Computed values

DFT (LDA) predicts that Zr2Mg3 (space group R-3m, no. 166) has a mean density of states in a window of roughly ±0.2 eV centred on E_F of 0.804 states/eV per atom.